First-principles data

When Cl6Li2Pu (P42/mnm) is calculated with DFT (r2SCAN), the density-of-states mass of conduction electrons is 14 m_0, the N_C (300 K) is 1.4e+21 cm^-3, the energy separation to the next conduction band of the same spin is 0.00 eV, the E_CBM(opposite spin) − E_CBM is 1.07 eV, the effective mass of a hole (m*_h) is 2.7 m_0 and the hole DOS effective mass is 5.0 m_0.
We ran r2SCAN+rVV10 on AsBaFrSe4 (P21/m) and found that its number of electrons in occupied 5p states per Ba atom is 6.0, its occupied Ba 5p band centre relative to the VBM is -12.29 eV, its number of electrons in occupied 4s states per As atom is 1.5, its occupied As 4s band centre relative to the VBM is -12.44 eV, its number of electrons in occupied 4p states per As atom is 2.9 and its number of electrons in occupied 4p states per Se atom is 4.8.
When Hf3ZrPt2 (P4mm) is calculated with DFT (r2SCAN), the imaginary part of the dielectric constant due to interband transitions at 0.5 eV is 35, the imaginary part of the dielectric constant due to interband transitions at 0.75 eV is 34, the imaginary part of the dielectric constant due to interband transitions at 1 eV is 29, the imaginary part of the dielectric constant due to interband transitions at 1.25 eV is 27, the imaginary part of the dielectric constant due to interband transitions at 1.5 eV is 26 and the imaginary part of the dielectric constant due to interband transitions at 2 eV is 30.
When GeTe2Ti6 (P-62m) is calculated with DFT (r2SCAN), the net spin moment is 0.26 μB per atom.
When La2P3Rh4Sn (P-4m2) is calculated with DFT (r2SCAN), the formation energy from the elements is -1.05 eV/atom.
When F8Ni2Pt (C2/m) is calculated with r2SCAN+U, the net spin moment is 0.00 μB per atom.
When Ge2MgNiO6 (C2/c) is calculated with r2SCAN+U, the electron effective mass is 0.37 m_0.
When LiRbS3Th (Cmcm) is calculated with r2SCAN+rVV10, the effective hole mass parallel to a is 1.1 m_0, the hole effective mass along [010] is 2.8 m_0 and the hole eff. mass (c direction) is 4.5 m_0.
We ran DFT (r2SCAN) on OSn2Zr6 (P4/mnc) and found that its theoretical E_g is 0.00 eV.
When Cu2GdHoO2S2 (P4mm) is calculated with DFT (r2SCAN), the in-plane (ab) electron effective mass is 0.32 m_0 and the electron effective mass along c is 0.58 m_0.
We ran DFT (r2SCAN) on Ca2FeRh2 (Immm) and found that its volume per atom is 19.9 Å³ per atom.
We ran DFT (r2SCAN) on Y3MgIr3Zn2 (Amm2) and found that its σ_abs/V for a small spherical nanoparticle in water at λ = 400–700 nm is 14 μm²/μm³ and its σ_abs/V for a small spherical nanoparticle in water at λ = 700–1350 nm is 4.0 μm²/μm³.
We ran DFT (r2SCAN) on Y3Pt4Al2 (C2/m) and found that its imaginary part of the dielectric constant due to interband transitions at 0.5 eV is 75, its imaginary part of the dielectric constant due to interband transitions at 0.75 eV is 53, its imaginary part of the dielectric constant due to interband transitions at 1 eV is 39, its imaginary part of the dielectric constant due to interband transitions at 1.25 eV is 23, its imaginary part of the dielectric constant due to interband transitions at 1.5 eV is 15 and its imaginary part of the dielectric constant due to interband transitions at 2 eV is 11.
When C10H7N3S2 (P21/m) is calculated with r2SCAN+rVV10, the formation energy from the elements is 0.12 eV/atom.
When TbMgInCl6 (P-31c) is calculated with hybrid DFT (HSE06) (remark: 4f levels left out), the theoretical E_g is 4.47 eV.
When EuLiLuS3 (C2/m) is calculated with DFT (r2SCAN), the density of states at the Fermi energy is 0.23 per eV per atom.